Computed values

bare W(110) slab, reaction Hthd → C11H19O2* + H* (in which further bonds part too; Hthd = 2,2,6,6-tetramethyl-3,5-heptanedione (enol)), 1.48 nm² cell, gas at 10 Pa; transition-state theory on optB88-vdW//r2SCAN+rVV10 (remark: r2SCAN+rVV10 missed its lab check on sticking probabilities); activation energy of the reaction from the adsorbed state, from the local Arrhenius slope at 250 °C 0.51 eV; log10 of the forward rate constant from the adsorbed state (s⁻¹) at 250 °C 7.9; log10 of the reaction probability per impingement at T = 250 °C 0.0
bare Ru(0001) slab, reaction Ru(EtCp)(NC4H4) → C11H12NRu* + H* (by C-H scission; Ru(EtCp)(NC4H4) = (ethylcyclopentadienyl)(pyrrolyl)ruthenium) at a full inhibitor layer of butanethiol (bound by BuSH → C4H9S* + ½ H2; 5.7 per nm²), less one molecule per cell,, 1.57 nm² cell, gas at 10 Pa; transition-state theory on rev-vdW-DF2//r2SCAN+rVV10 (remark: not checked against measurements; an unconfirmed saddle; with estimated vibrations); activation energy of the reaction from the adsorbed state, from the local Arrhenius slope at 250 °C 1.23 eV; log10 of the forward rate constant from the adsorbed state (s⁻¹) at 250 °C 0.8; log10(k_−1/s⁻¹) for the reverse step at 250 °C 4.5; log10 of the reaction probability per impingement at T = 250 °C -12.8
a-HfO2 with an OH site density of 6.7 sites/nm², reaction O-H* + HfCl4 → O-HfCl3* + HCl at a full inhibitor layer of (dimethylamino)trimethylsilane (bound by SiMe3(NMe2) + H* → SiC3H9* + C2H7N; 2.5 per nm²), less one molecule per cell,, 1.19 nm² cell, gas at 10 Pa; transition-state theory on rev-vdW-DF2//r2SCAN+rVV10 (remark: not checked against measurements; from a constrained structure, not a true saddle; one patch of a glass that a learned potential made; the products lie above the transition state; with estimated vibrations); activation energy of the reaction from the adsorbed state, from the local Arrhenius slope at 250 °C 1.29 eV; log10 of the forward rate constant from the adsorbed state (s⁻¹) at 250 °C 0.7; log10 of the reaction probability per impingement at T = 250 °C 0.0
amorphous Ta2O5 with 4.7 OH per nm², reaction O-H* + MoO2Br2 → O-MoO2Br* + HBr, 1.27 nm² cell, gas at 10 Pa; transition-state theory on optB88-vdW//r2SCAN+rVV10 (remark: r2SCAN+rVV10 missed its lab check on sticking probabilities; a lower path may exist; includes a surface proton's move; one patch of a glass that a learned potential made; the slab has a lower form; with estimated vibrations); activation energy of the reaction from the adsorbed state, from the local Arrhenius slope at 250 °C 0.53 eV; log10 of the forward rate constant from the adsorbed state (s⁻¹) at 250 °C 8.4
bare Mo(110), reaction CH3S* + H2 → MeSH + H* at a full inhibitor layer of methanethiol (bound by MeSH → CH3S* + ½ H2; 7.8 per nm²), 1.54 nm² cell, gas at 10 Pa; transition-state theory on rev-vdW-DF2//r2SCAN+rVV10 (remark: r2SCAN+rVV10 missed its lab check on layers' densities and losses); activation energy of the reaction from the adsorbed state, from the local Arrhenius slope at 250 °C 0.98 eV; log10 of the forward rate constant from the adsorbed state (s⁻¹) at 250 °C -0.8; log10(k_−1/s⁻¹) for the reverse step at 250 °C 11.8; log10 of the reaction probability per impingement at T = 250 °C -12.7
bare TiN(100), reaction Ru(EtCp)2 → C14H17Ru* + H* (by C-H scission, on the surface's metal atoms; Ru(EtCp)2 = bis(ethylcyclopentadienyl)ruthenium) at a full inhibitor layer of hexanethiol (bound by HexSH → C6H13S* + ½ H2; 5.6 per nm²), 1.78 nm² cell, gas at 10 Pa; transition-state theory on optB88-vdW//r2SCAN+rVV10 (remark: not checked against measurements; from a constrained structure, not a true saddle; its electronic state is in doubt; with estimated vibrations); activation energy of the reaction from the adsorbed state, from the local Arrhenius slope at 250 °C 6.93 eV; log10 of the forward rate constant from the adsorbed state (s⁻¹) at 250 °C -53.2
amorphous Al2O3 with 7.2 OH per nm², reaction Mo(cht)(CO)3 → Mo(cht)(CO)2* + CO (Mo(cht)(CO)3 = tricarbonyl(cycloheptatriene)molybdenum) at a full inhibitor layer of (dimethylamino)trimethylsilane (bound by SiMe3(NMe2) + H* → SiC3H9* + C2H7N; 2.7 per nm²), less one molecule per cell,, 1.11 nm² cell, gas at 10 Pa; transition-state theory on HSE06-D3(BJ)//r2SCAN+rVV10 (remark: not checked against measurements; an unconfirmed saddle; one patch of a glass that a learned potential made; the slab has a lower form; with estimated vibrations); activation energy of the reaction from the adsorbed state, from the local Arrhenius slope at 250 °C 1.76 eV; log10 of the forward rate constant from the adsorbed state (s⁻¹) at 250 °C -3.9; log10(k_−1/s⁻¹) for the reverse step at 250 °C 2.9; log10 of the reaction probability per impingement at T = 250 °C -14.2
bare Cu(111) slab, reaction [C4H9O3P]H* + Hf(NEtMe)4 → [C4H9O3P]Hf(NEtMe)3* + HNEtMe (Hf(NEtMe)4 = tetrakis(ethylmethylamido)hafnium) at a full inhibitor layer of butylphosphonic acid (bound by BuPO3H2 → PC4H10O3* + ½ H2; 5.4 per nm²), less one molecule per cell,, 1.48 nm² cell, gas at 10 Pa; transition-state theory on optB88-vdW//r2SCAN+rVV10 (remark: not checked against measurements; an unconfirmed saddle; the reference layer relaxed to a lower form; with estimated vibrations); activation energy of the reaction from the adsorbed state, from the local Arrhenius slope at 250 °C 1.49 eV; log10 of the forward rate constant from the adsorbed state (s⁻¹) at 250 °C -3.5; log10 of the reaction probability per impingement at T = 250 °C -16.7
amorphous Si3N4, surface groups: 4.3 NH2/nm² + 4.3 NH/nm², reaction [C6H4N3]* + HfCl4 → Cl* + [C6H4N3]HfCl3 at a full inhibitor layer of benzotriazole (bound by benzotriazole + NH2* → C6H4N3* + NH3; 3.4 per nm²), less one molecule per cell,, 1.16 nm² cell, gas at 10 Pa; transition-state theory on r2SCAN+rVV10 (remark: not checked against measurements; an unconfirmed saddle; its edge-sharing tetrahedra may be unusually reactive; one patch of a glass that a learned potential made; the slab has a lower form; with estimated vibrations); activation energy of the reaction from the adsorbed state, from the local Arrhenius slope at 250 °C 0.79 eV; log10 A (s⁻¹), reaction from the adsorbed state, 250 °C 13.1; log10 of the forward rate constant from the adsorbed state (s⁻¹) at 250 °C 5.5; log10(k_−1/s⁻¹) for the reverse step at 250 °C 9.3; log10 of the reaction probability per impingement at T = 250 °C -1.2
methyl-functionalized amorphous SiO2 (model of SiOCH) with 2.8 Si-CH3/nm² and 1.4 OH/nm², reaction Ru(tmm)(CO)3 → Ru(tmm)(CO)2* + CO (Ru(tmm)(CO)3 = tricarbonyl(trimethylenemethane)ruthenium) at a full inhibitor layer of acetic acid (bound by AcOH + OH* → C2H3O2* + H2O; 0.7 per nm²), 1.45 nm² cell, gas at 10 Pa; transition-state theory on ωB97M-V//r2SCAN+rVV10 (remark: not checked against measurements; an unconfirmed saddle; one patch of a glass that a learned potential made; the slab may have a lower form; with estimated vibrations); activation energy of the reaction from the adsorbed state, from the local Arrhenius slope at 250 °C 1.56 eV; log10 of the forward rate constant from the adsorbed state (s⁻¹) at 250 °C -1.9; log10(k_−1/s⁻¹) for the reverse step at 250 °C 8.5; log10 of the reaction probability per impingement at T = 250 °C -15.2
amorphous WO3 with 4.1 OH/nm² (model of the native oxide on W), reaction O-H* + MoCl5 → O-MoCl4* + HCl at a full inhibitor layer of bis(dimethylamino)dimethylsilane (bound by SiMe2(NMe2)2 + 2 H* → SiC4H13N* + C2H7N; 2.0 per nm²), less one molecule per cell,, 1.46 nm² cell, gas at 10 Pa; transition-state theory on r2SCAN+rVV10 (remark: not checked against measurements; a structure isn't fully relaxed; from a constrained structure, not a true saddle; one patch of a glass that a learned potential made; with estimated vibrations); activation energy of the reaction from the adsorbed state, from the local Arrhenius slope at 400 °C 0.45 eV; log10 A (s⁻¹), reaction from the adsorbed state, 400 °C 13.2; log10 of the forward rate constant from the adsorbed state (s⁻¹) at 400 °C 9.8; log10 of the reaction probability per impingement at T = 400 °C 0.0
Cu2O(100) with 5.6 bridging OH per 100 Å² (model for the native oxide on copper), reaction Ru(EtCp)2 → C14H17Ru* + H* (by C-H scission; Ru(EtCp)2 = bis(ethylcyclopentadienyl)ruthenium) at a full inhibitor layer of aniline (bound by aniline + OH* → C6H6N* + H2O; 4.2 per nm²), 1.43 nm² cell, gas at 10 Pa; transition-state theory on optB88-vdW//r2SCAN+rVV10 (remark: not checked against measurements; a surface atom is drawn up, over an unknown barrier; from a constrained structure, not a true saddle; with estimated vibrations); activation energy of the reaction from the adsorbed state, from the local Arrhenius slope at 250 °C 3.50 eV; log10 of the forward rate constant from the adsorbed state (s⁻¹) at 250 °C -19.7; log10 of the reaction probability per impingement at T = 250 °C -30.2
Si(100)-2×1 fully covered by H–Si–Si–NH2 dimers with the same orientation along the row, reaction N-H* + SiMe3(NMe2) → N-SiMe3* + HNMe2 (SiMe3(NMe2) = (dimethylamino)trimethylsilane), 1.18 nm² cell, gas at 10 Pa; transition-state theory on r2SCAN+rVV10 (remark: this method missed its lab check on sticking probabilities); activation energy of the reaction from the adsorbed state, from the local Arrhenius slope at 250 °C 1.24 eV; log10 A (s⁻¹), reaction from the adsorbed state, 250 °C 10.6; log10 of the forward rate constant from the adsorbed state (s⁻¹) at 250 °C -1.4; log10(k_−1/s⁻¹) for the reverse step at 250 °C -2.9; log10 of the reaction probability per impingement at T = 250 °C -14.4
hydroxylated m-ZrO2(-111) with 4.5 × 10¹⁴ bridging OH/cm², reaction Mo(CO)6 → Mo(CO)5* + CO, 1.33 nm² cell, gas at 10 Pa; transition-state theory on optB88-vdW//r2SCAN+rVV10 (remark: r2SCAN+rVV10 missed its lab check on sticking probabilities); activation energy of the reaction from the adsorbed state, from the local Arrhenius slope at 250 °C 1.00 eV; log10 of the forward rate constant from the adsorbed state (s⁻¹) at 250 °C 3.0; log10(k_−1/s⁻¹) for the reverse step at 250 °C 7.0; log10 of the reaction probability per impingement at T = 250 °C -8.1